Calculated properties

Compound & Space group & Case & Theory & Remark & κL at 200 K [W/m-K] & κL at 400 K [W/m-K] & κL at 600 K [W/m-K] \\
\hline
cubic magnesium monoxide & Fm-3m, #225 & zirconium on the magnesium site, q = +2, n_def = 1 × 10²⁰ cm⁻³, no scattering by free carriers & PBEsol (partly with r2SCAN force constants) + T-matrix and Boltzmann transport & the same calculation in r2SCAN missed its lab check on dopants that give free carriers; the defect's scattering is probably a little low & 56.3 & 30.2 & 20.3 \\
4H-carborundum & - & manganese on the silicon site, orientation-averaged, quasicubic silicon position in the 4H lattice, net charge -2, 5 unpaired e⁻, defect conc. 1 x 10^20 cm^-3, free-carrier scattering not included & r2SCAN + T-matrix and Boltzmann transport & this method missed its lab check on dopants that give free carriers; the defect's scattering is probably a little low; leaves out scattering by the defect's spin or reorientation & 376 & 149 & 99.1 \\